Calculations on In2Ga3AuAs6 (P3m1, no. 156) with DFT-LDA yield a volume of 24.1 Å3/atom.

With GGA-PBEsol, we obtain for Cr3GaP (Pm-3m) a volume of 15.1 Å3/atom.